HSE06 + SOC run on Ag1 Al1 Ge1 Te4 (#82), n-type conduction finished: Seebeck coefficient at 900 K (doping 1e+18 per cm³) = -501 μV/K, Seebeck coefficient at 900 K (doping 1e+19 per cm³) = -336 μV/K, Seebeck coefficient at 900 K (doping 1e+20 per cm³) = -160 μV/K, Seebeck coefficient at 900 K (doping 1e+21 per cm³) = -80 μV/K
r2SCAN + SOC run on Ca2(SO3)(SO4) (P-1), holes (remark: The holes are so heavy that they may hop rather than move in bands, which the calculation assumes) finished: Seebeck coefficient at 900 K (doping 1e+18 per cm³) = 788 μV/K, Seebeck coefficient at 900 K (doping 1e+19 per cm³) = 590 μV/K, Seebeck coefficient at 900 K (doping 1e+20 per cm³) = 391 μV/K, Seebeck coefficient at 900 K (doping 1e+21 per cm³) = 193 μV/K
HSE06 + SOC run on SrHfSi3O9 (P-6c2), electrons finished: Seebeck coefficient at 900 K (doping 1e+18 per cm³) = -549 μV/K, Seebeck coefficient at 900 K (doping 1e+19 per cm³) = -352 μV/K, Seebeck coefficient at 900 K (doping 1e+20 per cm³) = -169 μV/K
HSE06 + SOC run on PtIn6Si2O9 (Fm-3m), holes finished: Seebeck coefficient at 900 K (doping 1e+18 per cm³) = 808 μV/K, Seebeck coefficient at 900 K (doping 1e+19 per cm³) = 609 μV/K, Seebeck coefficient at 900 K (doping 1e+20 per cm³) = 411 μV/K, Seebeck coefficient at 900 K (doping 1e+21 per cm³) = 211 μV/K
r2SCAN + SOC run on Au1 F4 Li1 (#15), n-type conduction finished: Seebeck coefficient at 900 K (doping 1e+18 per cm³) = -859 μV/K, Seebeck coefficient at 900 K (doping 1e+19 per cm³) = -661 μV/K, Seebeck coefficient at 900 K (doping 1e+20 per cm³) = -462 μV/K, Seebeck coefficient at 900 K (doping 1e+21 per cm³) = -262 μV/K
HSE06 + SOC run on Ag1 F1 Se1 Sr1 (#129), n-type conduction finished: Seebeck coefficient at 900 K (doping 1e+18 per cm³) = -486 μV/K, Seebeck coefficient at 900 K (doping 1e+19 per cm³) = -291 μV/K, Seebeck coefficient at 900 K (doping 1e+20 per cm³) = -121 μV/K
r2SCAN + SOC run on ilmenite-type LiAsO3, p-type transport finished: Seebeck coefficient at 900 K (doping 1e+18 per cm³) = 911 μV/K, Seebeck coefficient at 900 K (doping 1e+19 per cm³) = 713 μV/K, Seebeck coefficient at 900 K (doping 1e+20 per cm³) = 515 μV/K, Seebeck coefficient at 900 K (doping 1e+21 per cm³) = 317 μV/K
HSE06 + SOC run on AlSiP (R3m), electrons finished: Seebeck coefficient at 900 K (doping 1e+18 per cm³) = -693 μV/K, Seebeck coefficient at 900 K (doping 1e+19 per cm³) = -495 μV/K, Seebeck coefficient at 900 K (doping 1e+20 per cm³) = -298 μV/K, Seebeck coefficient at 900 K (doping 1e+21 per cm³) = -114 μV/K
r2SCAN + SOC run on Cu1 K1 O1 (#139), n-type conduction finished: Seebeck coefficient at 900 K (doping 1e+18 per cm³) = -676 μV/K, Seebeck coefficient at 900 K (doping 1e+19 per cm³) = -478 μV/K, Seebeck coefficient at 900 K (doping 1e+20 per cm³) = -283 μV/K, Seebeck coefficient at 900 K (doping 1e+21 per cm³) = -102 μV/K
r2SCAN + SOC run on In2Se3 (Cc), electrons finished: Seebeck coefficient at 900 K (doping 1e+18 per cm³) = -402 μV/K, Seebeck coefficient at 900 K (doping 1e+19 per cm³) = -215 μV/K, Seebeck coefficient at 900 K (doping 1e+20 per cm³) = -81 μV/K
r2SCAN + SOC run on Cs2 Ge1 Se4 (#12), n-type conduction finished: Seebeck coefficient at 900 K (doping 1e+18 per cm³) = -697 μV/K, Seebeck coefficient at 900 K (doping 1e+19 per cm³) = -498 μV/K, Seebeck coefficient at 900 K (doping 1e+20 per cm³) = -300 μV/K, Seebeck coefficient at 900 K (doping 1e+21 per cm³) = -110 μV/K
r2SCAN + SOC run on Ni2In-type CaH2 (#194), p-type transport finished: Seebeck coefficient at 900 K (doping 1e+18 per cm³) = 520 μV/K, Seebeck coefficient at 900 K (doping 1e+19 per cm³) = 328 μV/K, Seebeck coefficient at 900 K (doping 1e+20 per cm³) = 144 μV/K
r2SCAN + SOC run on Cu2 In1 O4 Y1 (#164), n-type conduction (remark: The undoped crystal's own electrons and holes change the coefficient by 10 μV/K or more up to 10¹⁸ per cm³ at 900 K, and the second set's often at heavier doping and lower temperature too. Those values hang on the gap, and on giving electrons and holes the same relaxation time. r2SCAN usually makes a gap too narrow. HSE06 gives these bands a gap of 1.89 eV) finished: Seebeck coefficient at 900 K (doping 1e+18 per cm³) = -380 μV/K, Seebeck coefficient at 900 K (doping 1e+19 per cm³) = -361 μV/K, Seebeck coefficient at 900 K (doping 1e+20 per cm³) = -177 μV/K
r2SCAN + SOC run on Cu1 O6 Y3 (#2), n-type conduction (remark: The undoped crystal's own electrons and holes change the coefficient by 10 μV/K or more up to 10¹⁹ per cm³ at 900 K, and the second set's often at heavier doping and lower temperature too. Those values hang on the gap, and on giving electrons and holes the same relaxation time. r2SCAN usually makes a gap too narrow. HSE06 gives these bands a gap of 2.26 eV) finished: Seebeck coefficient at 900 K (doping 1e+18 per cm³) = -272 μV/K, Seebeck coefficient at 900 K (doping 1e+19 per cm³) = -543 μV/K, Seebeck coefficient at 900 K (doping 1e+20 per cm³) = -358 μV/K, Seebeck coefficient at 900 K (doping 1e+21 per cm³) = -165 μV/K
HSE06 + SOC run on K3VO2(SO4)2 (P21), electrons (remark: The electrons are so heavy that they may hop rather than move in bands, which the calculation assumes) finished: Seebeck coefficient at 900 K (doping 1e+18 per cm³) = -866 μV/K, Seebeck coefficient at 900 K (doping 1e+19 per cm³) = -667 μV/K, Seebeck coefficient at 900 K (doping 1e+20 per cm³) = -469 μV/K, Seebeck coefficient at 900 K (doping 1e+21 per cm³) = -270 μV/K
HSE06 + SOC run on Ag2 Ge1 Hg1 Se3 Te1 (#8), n-type conduction finished: Seebeck coefficient at 900 K (doping 1e+18 per cm³) = -175 μV/K, Seebeck coefficient at 900 K (doping 1e+19 per cm³) = -164 μV/K, Seebeck coefficient at 900 K (doping 1e+20 per cm³) = -96 μV/K